1. ordered Ga₀.₇₅Al₀.₂₅N (space group P3m1, No. 156): PBEsol wavenumber of the lowest-lying optical phonon at the Brillouin zone centre (negative if imaginary) 107.2 cm-1, average electronic part of the relative permittivity 5.457, long-wavelength index of refraction (isotropic average) 2.336, extraordinary minus ordinary refractive index 0.035
2. Ga₂BiLuO₆ (space group P4/mmm, No. 123): MACE-MPA-0 (machine-learned potential) wavenumber of the lowest-lying optical phonon at the Brillouin zone centre (negative if imaginary) -203.0 cm-1
3. ordered In₀.₂₅Ga₀.₇₅N (space group P3m1, No. 156): PBEsol wavenumber of the lowest-lying optical phonon at the Brillouin zone centre (negative if imaginary) 75.86 cm-1
4. SnBaS₃ (space group P6₃/mmc, No. 194): PBE wavenumber of the lowest-lying optical phonon at the Brillouin zone centre (negative if imaginary) -67.34 cm-1
5. NbHfCN (space group P4/mmm, No. 123): MACE-MPA-0 (machine-learned potential) wavenumber of the lowest-lying optical phonon at the Brillouin zone centre (negative if imaginary) 134.4 cm-1
6. SiS2-type BeCl₂, -2% equibiaxial strain in (100): MACE-MPA-0+D3(BJ) (machine-learned potential) wavenumber of the lowest-lying optical phonon at the Brillouin zone centre (negative if imaginary) 61.38 cm-1
7. ScMn5Sn2C2 (space group I4/mmm): MACE-MPA-0 (machine-learned potential) wavenumber of the lowest-lying optical phonon at the Brillouin zone centre (negative if imaginary) 53.54 cm-1
8. α-GeTe: PET-OMat-S (machine-learned potential) wavenumber of the lowest-lying optical phonon at the Brillouin zone centre (negative if imaginary) 98.09 cm-1
9. ordered Si₀.₅Ge₀.₅ (space group P3m1, No. 156), +1.6% equibiaxial strain in (0001): PBE wavenumber of the lowest-lying optical phonon at the Brillouin zone centre (negative if imaginary) 55.29 cm-1
10. ScGaAs2O8 (space group P-4): revPBE wavenumber of the lowest-lying optical phonon at the Brillouin zone centre (negative if imaginary) 29.47 cm-1
11. BaSiCO (space group P3m1): SevenNet-0 (machine-learned potential) wavenumber of the lowest-lying optical phonon at the Brillouin zone centre (negative if imaginary) 91.24 cm-1
12. Ga₆Se₅S (space group Cm, No. 8): MACE-MPA-0+D3(BJ) (machine-learned potential) wavenumber of the lowest-lying optical phonon at the Brillouin zone centre (negative if imaginary) 57.91 cm-1
13. 3R-MoSe₂: PET-MAD-S 1.6+D3(BJ) (machine-learned potential) wavenumber of the lowest-lying optical phonon at the Brillouin zone centre (negative if imaginary) 159.9 cm-1
14. AlTi (space group P-6m2, No. 187), ε_biax = +2% in the (0001) plane, all other strains zero: PET-OMat-S (machine-learned potential) wavenumber of the lowest-lying optical phonon at the Brillouin zone centre (negative if imaginary) 192.1 cm-1
15. ordered PbS₀.₅Se₀.₅ (space group P4/mmm, No. 123), +2% axial strain in the [001] direction: BLYP wavenumber of the lowest-lying optical phonon at the Brillouin zone centre (negative if imaginary) -78.11 cm-1
16. ThNi2 (space group Fd-3m): PBEsol wavenumber of the lowest-lying optical phonon at the Brillouin zone centre (negative if imaginary) 93.25 cm-1